Simulation summary

We ran r2SCAN ΔSCF on r2SCAN+rVV10 geometries on a C atom (in a molecule with no bond to the surface; bonded to 2 O and C) of intact adsorbed CF3COOH on OH/H-terminated Si(100)-(2×1) (one of each per dimer, all OH on the same side of the dimer row) (adsorbate coverage of 0.85 per nm²) (remark: not checked against measurements; the surface is metastable, as it has a lower form; at best metastable, as a reacted form is lower) and found that its C 1s BE shift due to initial-state effects (ref. C bound to 2 O and C in CF<sub>3</sub>COOH vapour) is -0.22 eV.